{"formula": "aqueous cleavage of the Si-Si bond of Si(SiH3)(PH2)(OH)-SiH3 (a cluster model of silicon with phosphorus) by HF2⁻", "case": "1 M etchant, 3 more waters treated explicitly, associative channel", "xc": "r²SCAN-D4/SMD//B3LYP-D4", "remark": "this method missed its lab check", "overall free-energy barrier ΔG‡ (25 °C, largest climb from the reactants or any earlier minimum) [kJ/mol]": 73.3, "log₁₀(k_TST/s⁻¹) per bond (25 °C, [etchant] = 1 M)": -0.1}
{"formula": "Al3 N4 Y1", "sg": "Cm, monoclinic", "case": "Ti(Al), ordered alloy, Wyckoff position 2a, coordinated by 4 N at an average distance of 1.95 Å", "xc": "HSE06", "remark": "less sure for a partly filled d or f shell; the host's gap may be too narrow; this method missed its lab check", "ε(+/0) − Ev [eV]": 2.96, "Ec − ε(+/0) [eV]": 0.78}
{"formula": "fluorinated α-Al2O3(0001), with 15.3 F per nm²", "case": "reaction Al* + 3 F* + CH3CN(g) → Al vacancy + AlF3(CH3CN)(g) at a top Al atom (originally bonded to 3 O and 3 F), 1.37 nm² cell", "xc": "RPBE//r²SCAN+rVV10", "remark": "not checked against measurements", "energy change of the overall reaction per etched atom [eV]": 1.31}
{"formula": "rupture of the Si–O bond of Si(OSiH₃)(OH)₂-OSiH₃ (a molecular model of SiO₂) by H₂PO₄⁻-assisted water attack in aqueous medium", "case": "1 M etchant, 3 more waters treated explicitly, associative channel", "xc": "ωB97M-V/SMD//B3LYP-D4", "remark": "this method missed its lab check", "electronic energy of the entrance-channel complex relative to the separated-reactant asymptote [kJ/mol]": -54.9, "relative electronic energy of TS1 (Si–O bond forming, separated reactants = 0) [kJ/mol]": -12.2, "electronic energy of INT1 (adduct) relative to the isolated reactants [kJ/mol]": -22.9, "relative electronic energy of TS2 (H transfer, separated reactants as zero) [kJ/mol]": -9.7, "ΔE_elec of INT2 (adduct) vs. separated reactants [kJ/mol]": -15.7, "third-transition-state electronic energy ΔE measured from the isolated reactants (Si–O bond scission accompanied by H transfer) [kJ/mol]": 5.5}
{"formula": "monoclinic Ga₂O₃", "case": "Va(O)-Va(O) complex, first O site 3-coordinate by Ga, mean 1.91 Å, second O site 4-coordinate by Ga, mean 2.01 Å, spin-only moments 1 μB (charge +3) and 0 μB (charge +2), charge +2 in a higher-lying local minimum", "xc": "HSE06", "remark": "one charge is never the lowest (negative U); the pair isn't bound at some charges; such energies were too low in their lab check", "vertical luminescence energy for conduction-band electron capture, initial defect charge +3 [eV]": 1.11, "vertical optical ionization energy, electron to the conduction band, initial charge state +2 [eV]": 3.84}
{"formula": "diamond cubic Si", "case": "Va(Si)-S(Si) complex, charge +1, spin 1/2, about Cs symmetry, nucleus: Si with 4 Si at 2.34 to 2.38 Å, 5.91 Å from the atom with the most spin, mean of 2 alike", "xc": "PBEsol on HSE06 geometries", "∫(ρ↑ − ρ↓) dV over the atom's Voronoi cell [electrons]": 0.025}
{"formula": "Si₀.₅Ge₀.₅(100)-(2×1), with one H on each dimer atom, after adsorbing 2.4 HF per nm²", "case": "1.23 nm² supercell", "xc": "r²SCAN+rVV10", "remark": "a rebuilt layer, which a real surface needn't reach; from a provisional projection; one random arrangement of the alloy", "mean ICOHP of the intact back bonds to Ge, Si before the modification (surface Ge bonded to 1 H of the added atoms) [eV]": -5.30, "mean ICOHP of the intact back bonds to Ge, Si after the modification (surface Ge bonded to 1 H of the added atoms) [eV]": -5.45}
{"formula": "AlN(0001) with 0.75 ML NH₂ + 0.25 ML NH₃ on the surface Al atoms", "case": "reaction N-H* + MoOCl4 → N-MoOCl3* + HCl, surface cell area 1.00 nm²", "xc": "optB88-vdW//r²SCAN+rVV10", "remark": "not checked against measurements; other bonds change too; the polar slab has an unscreened field", "net reaction energy with reactants and products at infinite separation [eV]": -0.67}